DFT results

interstitial H near the interface of amorphous La2O3 on amorphous HfO2, 5.2 Å into the amorphous HfO2 from interface 1, bonded to 1 O at charge +1, bonded to 3 Hf at charge -1 by r2SCAN meta-GGA (remark: one site in one model; the H stays a proton, with its electrons on the stack's own atoms; the same calculation in HSE06 missed its lab check) → effective correlation energy U for defect charge q = 0 -3.42 eV
wurtzite GaN (space group #186), P_N-Ca_Ga pair, q = 0, C3v by RPBE at r2SCAN's lattice → interatomic distance d_P–Ga from the defect P, averaged over 3 adjacent Ga atoms 2.207 Å
the reaction HF* → F* + H* on Si-terminated tetragonal MoSi2(112) precovered with 16.9 F per nm², 1.24 nm² cell by rev-vdW-DF2 (remark: this method missed its lab check on clean surfaces' barriers; the surface itself rearranges; the layer has a lower arrangement that the search missed; the barrier may be too high, as the path starts above the reactants' lowest state; the layer rearranges into a higher form than its reference, and a lower one may exist; may include a further rebuilding of the surface) → activation barrier relative to the adsorbed reactant 1.13 eV
amorphous In-Ga-Zn oxide (In:Ga:Zn = 1:1:2), O atom (bonded to 3 In and 1 Zn; 2.78 Å from the defect) at an O vacancy (charge +2; the missing O was bonded to 2 In and 2 Zn; nearest metals Zn at 2.3 Å, In at 2.3 Å, In at 2.3 Å, Zn at 2.8 Å and Zn at 3.2 Å) by r2SCAN meta-GGA (remark: not checked against measurements; a learned potential made the glass; without the cell's charged background, about 0.2 eV higher per unit of positive charge; with the core hole its sign may differ) → initial-state O 1s core-level binding energy shift relative to the O average in the defect-free film 0.45 eV, O 1s BE shift (initial state only, same atom, defective minus pristine) 0.80 eV